With HSE06 ΔSCF on r2SCAN+rVV10 geometries, we obtain for an O atom (bonded to C and Hf, and to Si of the surface; O-C 1.44 Å, O-Hf 2.14 Å, O-surface Si 1.75 Å) of intact adsorbed Hf(OMe)4 on dried non-crystalline SiO₂ with strained, surface-exposed Si and free OH at an areal density of 1.4 nm⁻² (adsorbed at an areal density of 0.69/nm²) (remark: its lab check passed, but had no case like this; one small patch, and a learned potential made the glass; the surface is metastable, as it has a lower form; at best metastable, as a reacted form is lower) a core-level O 1s binding energy (from the vacuum level of the adsorbate-free surface, calibrated to one measured line) of 539.42 eV and a core-level O 1s binding-energy shift (relative to the substrate's own line) of 1.26 eV.
Calculations on an O atom (bonded to C, and to Hf of the surface) of intact adsorbed MeCHO on hydroxyl-covered monoclinic HfO₂(-111) with OH densities of 2.3 nm⁻² (terminal) and 2.3 nm⁻² (bridging) (adsorbed at an areal density of 0.76/nm²) with r2SCAN ΔSCF on r2SCAN+rVV10 geometries (remark: its lab check passed, but had no case like this; a bond of the surface opens) yield a core-level O 1s binding energy (from the vacuum level of the adsorbate-free surface, calibrated to one measured line) of 535.69 eV, a core-level O 1s binding-energy shift (relative to the substrate's own line) of 0.49 eV, an initial-state part of the O 1s shift (relative to the substrate's own line) of -0.33 eV and a final-state (screening) part of the O 1s shift (relative to the substrate's own line) of 0.82 eV.
Calculations on a surface O atom (bonded to H and 2 Al, and to Ge of the adsorbate; donating 2 H bonds to O; 0.1 Å above the adsorbate-free surface's top heavy atom) beside intact adsorbed GeCl2 on hydroxylated α-Al₂O₃(0001) slab carrying 15.3 bridging OH groups per square nanometer of surface (adsorbed at an areal density of 0.73/nm²) with PBEsol ΔSCF on r2SCAN+rVV10 geometries (remark: its lab check passed, but had no case like this) yield a core-level O 1s binding energy (from the vacuum level of the adsorbate-free surface, calibrated to one measured line) of 536.15 eV and a core-level O 1s binding-energy shift (relative to the substrate's own line) of 1.81 eV.